When the (11-20) surface of CdAlSbSe (R3m) (6.5 Å film) is calculated with mBEEF (remark: doubtful: it includes the strain energy of another functional's geometry), the specific surface energy is 0.47 J/m^2.
When Cs2AgPbCl6 (Fm-3m) is calculated with GGA-PBEsol, the calculated E_g is 0.00 eV.
We ran r2SCAN+rVV10 on ZrTeSe4 (C2/m) and found that its calculated E_g is 0.78 eV.
When the Ba₂FN₂(010) surface (C2/c) (4.1 Å film) is calculated with BLYP, the E_vac − E_F is 0.28 eV.
We ran DFT-LDA on a neutral Sb-site vacancy in Au₂Ga₂Sb (gold gallium antimonide) (P6₃/mmc) (30-atom cell, from the pure elements) (remark: doubtful: it includes the strain energy of another functional's geometry) and found that its E_f is 1.14 eV.
We ran MACE-MPA-0+D3(BJ) (machine-learned potential) on AsIn₅Sb₄ (Cm) and found that its lowest optical phonon frequency at Γ (imaginary shown as negative) is 38.67 1/cm.
We ran GGA-PBEsol on a neutral Se-on-Sc antisite defect (site 2 of 3) in AsSc₅Se₄ (Immm) (30-atom cell) and found that its density of states within about 0.4 eV of the Fermi energy is 0.405 states/eV per atom.
When the intermetallic CoPtNi₂Al₄(110) surface (P4mm) (10.2 Å film) is calculated with DFT-LDA, the density of states within about 0.2 eV of the Fermi energy is 0.528 states/eV per atom, the spin polarisation of the electronic states near the Fermi level is -5.99 % and the maximum atom-resolved spin moment is 0.480 μB.
We ran rSCAN on P on the N site in CaBe₂N₂ (calcium beryllium nitride) (I4/mcm) (1 in 16) and found that its calculated maximum bandgap in the neighbourhood of the Fermi energy is 2.430 eV and its calculated occupied-unoccupied gap is 2.430 eV.
We ran MS-PBEl on Sn on the Mg site in Mg₃N₂ (magnesium nitride) (Ia3̄) (1 in 24) (remark: doubtful: it includes the strain energy of another functional's geometry) and found that its substitutional energy is 3.32 eV.
We ran r²SCAN on the Cd₂Pb₄S₃Se₃(010) surface (C2/m) (18.5 Å film) and found that its average nearest-neighbour interatomic distance is 2.799 Å, its slab thickness d between the centres of the outermost atoms is 16.48 Å and its shortest interatomic contact is 2.570 Å.
When a neutral C-site vacancy (site 2 of 2) in TiMoC (titanium molybdenum carbide) (R3m) (24-atom cell) is calculated with TPSS, the density of states within about 0.4 eV of the Fermi energy is 0.751 states/eV per atom.
We ran r²SCAN on Hf6Zr2Mn (P-62m) and found that its a is 8.252 Å and its cell length c is 3.246 Å.
When F on the O site (next to 2 Ti and 1 W) in WTiO₄ (tungsten titanium oxide) (I4̄m2) (12.5% F) is calculated with r²SCAN, the density of states within about 0.4 eV of the Fermi energy is 0.182 states/eV per atom.
When Hf₂ZrNbN₄ (hafnium zirconium niobium nitride) (P6̄m2) is calculated with r²SCAN, the enthalpy of formation is -1.70 eV atom⁻¹.
When F on the O site (site 14 of 15) in Magnéli phase O₁₅Ti₈ (1 in 30) is calculated with r²SCAN, the substitutional energy is -0.04 eV.
We ran HSE03 on the (100) surface plane of K₃InBr₄ (potassium indium bromide) (I4/mmm) (13.1 Å film) and found that its calculated minimum direct band gap is 3.447 eV.
When intermetallic SrLa₂Bi₉ (P4/mmm) is calculated with r²SCAN, the a is 4.992 Å and the cell length c is 15.25 Å.
When a neutral Zr-site vacancy in intermetallic ZrCr₂Al₄ (I4/mmm) (28-atom cell) is calculated with HSE (remark: doubtful: the cells may differ in a second way, such as a distortion that only some of them made, so their differences needn't come from the stated change), the density of states within about 0.4 eV of the Fermi energy is 0.430 states/eV per atom.
When a neutral Sn-site vacancy in SnSi₃ (tin silicide) (C2/m) (32-atom cell, Si-rich) is calculated with PET-OMat-S (machine-learned potential), the E_f is 1.43 eV.
We ran r2SCAN+rVV10 on a neutral Te-on-Mo antisite defect (site 3 of 3) in Mo₃Se₄TaTe₄ (Cm) (24-atom cell) and found that its density of states within about 0.4 eV of the Fermi energy is 0.215 states/eV per atom.
We ran GGA-PBEsol on the (100) surface of CaCu2P2 (P4/nmm) (7.9 Å film) and found that its density of states within about 0.2 eV of the Fermi energy is 0.453 states/eV per atom.
When intermetallic TaMoCo₅Pt (P1) is calculated with GGA-PBEsol, the V/N is 12.0 Å³ per atom.
When V2MoRuCN (C2) is calculated with r²SCAN, the a is 5.851 Å, the lattice constant b is 7.743 Å, the cell length c is 4.116 Å, the mass density is 8.134 g cm⁻³, the average nearest-neighbour interatomic distance is 2.029 Å and the average bond length from Mo to its 3 closest atoms is 2.088 Å.